- CaGaO(BO3) in No. 37: GW (G0W0 from r²SCAN) calculated bandgap energy 7.12 eV
- C12H34N2Nd2O26P4 in No. 2: HSE06 hybrid DFT (remark: 4f levels left out) calculated bandgap energy 5.60 eV
- WMoCo2P4 in No. 187: HSE06 hybrid DFT calculated bandgap energy 0.00 eV
- Nd2Br5 in P21/m: HSE06 hybrid DFT (remark: 4f levels left out) calculated bandgap energy 0.92 eV
- BaCe2MnN4 in No. 63: HSE06 hybrid DFT calculated bandgap energy 0.90 eV
- C4H8ClF2NO2 in P21/c: HSE06 hybrid DFT calculated bandgap energy 6.22 eV
- Sb2O3 in No. 12: HSE06 hybrid DFT calculated bandgap energy 3.88 eV; vs experiment: Sb2O3 (phase not stated): band gap = 4.2 eV
- Cs3RbMn2Cl8 in No. 164: HSE06 hybrid DFT calculated bandgap energy 5.31 eV